DFT results

crystal, symmetry, system, theory, remark, bond length H-O (at the defect) [Å], distance H···O (to the nearest acceptor that the defect's H faces) [Å]
rhombohedral LaAlO3, R-3c, "vacancy of Al next to interstitial H, charge -2, C1 symmetry", HSE06 at r2SCAN's lattice, the structure changed as it relaxed, 0.976, 2.14